Crystal; Space group; Functional; Remark; Density of electronic states g(E) within roughly 0.4 eV on either side of the Fermi level [states/eV per atom]; Spin polarization around the Fermi energy [%]; max. atomic spin moment ms [μB]
La2MnRh4Ge3; P-4m2; DFT-PBEsol; not the ground state; 0.644; -7.77; 3.431